Calculated properties

* Sb4Te4SeS [P2/m]: MACE-MPA-0+D3(BJ) (machine-learned potential) formation enthalpy -0.21 eV atom⁻¹
* AlB2-type zirconium boride: AM05 formation enthalpy -1.09 eV atom⁻¹; vs measured: formation enthalpy -322.6 kJ/mol (single crystal, 298.15 K, recommended value)